PBEsol gives HfPdSi2Zn (space group I-4m2) a C33 of 237.0 GPa, a C44 of 50.84 GPa, an isotropically averaged Drude plasma energy of 3.221 eV, a bare in-plane plasma frequency ωp,ab of 3.393 eV, an ωp ∥ c of 2.845 eV and a product of resistivity and electron mean free path, averaged over directions of 24.57 10⁻¹⁶ Ω m².

HSE06 predicts that Ti2RhPtSi2 (space group P-6m2) has a C33 of 233.8 GPa, a C44 of 38.65 GPa, a Hill-averaged Poisson ratio of 0.359, a longitudinal sound velocity vl (polycrystalline) of 5.723 km/s, a transverse elastic wave velocity in the polycrystal of 2.682 km/s and a θD from elastic constants of 371.8 K.

PBEsol gives Sc3MgAg2 (space group P4/mmm) a C33 of 68.77 GPa, a C44 of 52.04 GPa, an isotropically averaged Drude plasma energy of 3.925 eV, a bare in-plane plasma frequency ωp,ab of 3.996 eV, an ωp ∥ c of 3.780 eV and a product of resistivity and electron mean free path, averaged over directions of 12.04 10⁻¹⁶ Ω m².

PBEsol gives BrCaNSr (space group P-3m1) a C33 of 103.3 GPa, a C44 of 29.13 GPa, a Hill-averaged Poisson ratio of 0.249, a longitudinal sound velocity vl (polycrystalline) of 4.847 km/s, a transverse elastic wave velocity in the polycrystal of 2.802 km/s and a θD from elastic constants of 331.8 K.